Simulation summary

* tetragonal ordered Mo0.375W0.625 [I-4m2], in the unit cell of Nb3W5: PBEsol phonon-limited resistivity at 300 K 6.9 μΩ cm
* tetragonal RuNi intermetallic [P4/nmm]: r2SCAN phonon-limited resistivity at 300 K 10.9 μΩ cm
* tetragonal MoIrZn intermetallic [P4mm]: PBEsol phonon-limited resistivity at 300 K 16.4 μΩ cm
* tetragonal Mg4AuCu3 intermetallic [P4/mmm]: PBEsol phonon-limited resistivity at 300 K 5.4 μΩ cm
* Ti2HfNbC4 [P4mm], on the lattice of Ti2TaNbC4: r2SCAN phonon-limited resistivity at 300 K 17.9 μΩ cm
* cubic TiMo2Ir intermetallic [F-43m], in the unit cell of TiMo2Al: r2SCAN phonon-limited resistivity at 300 K 53.0 μΩ cm
* monoclinic Al2Ir intermetallic [C2/m]: r2SCAN phonon-limited resistivity at 300 K 28.1 μΩ cm
* tetragonal Ta3MoW4 intermetallic [P4/mmm]: PBEsol phonon-limited resistivity at 300 K 4.2 μΩ cm
* cubic Nb3Ni intermetallic [Pm-3n]: PBEsol phonon-limited resistivity at 300 K 113.0 μΩ cm
* tetragonal Pt3Ag intermetallic [P4/mmm]: r2SCAN phonon-limited resistivity at 300 K 17.7 μΩ cm
* cubic HfZrMoCu intermetallic [F-43m], in the unit cell of HfZrMoIr: r2SCAN phonon-limited resistivity at 300 K 18.9 μΩ cm
* orthorhombic SrMgZnAl2 intermetallic [Imm2]: r2SCAN phonon-limited resistivity at 300 K 12.2 μΩ cm
* cubic RhGa intermetallic [Pm-3m], in the unit cell of CoGa: r2SCAN phonon-limited resistivity at 300 K 5.5 μΩ cm
* orthorhombic NbRuRhCu intermetallic [Pmmm]: r2SCAN phonon-limited resistivity at 300 K 28.5 μΩ cm
* CaLaRu2Sn2 [P4mm]: r2SCAN phonon-limited resistivity at 300 K 68.6 μΩ cm
* hexagonal hafnium palladium germanide (HfPdGe) [P63mc]: r2SCAN (remark: doubtful) phonon-limited resistivity at 300 K 60.9 μΩ cm
* tetragonal lanthanum tantalum germanide (LaTaGe) [P4/nmm], in the unit cell of LaZrGe: r2SCAN phonon-limited resistivity at 300 K 67.9 μΩ cm
* trigonal ordered Hf1.5Zr0.5Al [P-3m1], in the unit cell of Hf3NbAl2: r2SCAN phonon-limited resistivity at 300 K 44.9 μΩ cm
* cubic V6PtNi intermetallic [Pm-3]: r2SCAN (remark: doubtful) phonon-limited resistivity at 300 K 134.4 μΩ cm
* VWCuPt [Pmmm]: r2SCAN phonon-limited resistivity at 300 K 37.1 μΩ cm
* tetragonal RhPt2Zn3 intermetallic [P4/mmm]: PBEsol phonon-limited resistivity at 300 K 4.6 μΩ cm
* LaRhPdAu [Pmmm]: r2SCAN phonon-limited resistivity at 300 K 13.7 μΩ cm
* ScTiAl6 [P-6m2]: PBEsol phonon-limited resistivity at 300 K 25.0 μΩ cm
* rhombohedral AuInGe2O6 [R3]: PBEsol (remark: doubtful) phonon-limited resistivity at 300 K 58.0 μΩ cm